Computed values

rev-vdW-DF2//r²SCAN+rVV10 gives the reaction Mg-O-H* + InMe3 → Mg-O-InMe2* + CH4 (next cycle's ligand exchange; following O-H* + MgCp2 → O-Mg(C5H5)* + CpH and then O-Mg(C5H5)* + H2O → O-Mg(OH)* + CpH; the grafted Mg is bonded to two O and one OH of the surface) on α-cristobalite SiO2(101) with 4.9 single silanols per nm² (1.63 nm² cell) (remark: not checked against measurements; the reference surface relaxed to a lower form; the starting fragment isn't quite the equation's) an E(pre-reaction complex) − E(surface) − E(gas-phase reactant) of -0.94 eV, an energy of the separated products relative to the separated reactants of -2.08 eV, an E(adsorbed products before desorption) − E(separated reactants) of -2.15 eV and an energy change on desorption of the product molecule (adsorbed → gas) of 0.07 eV.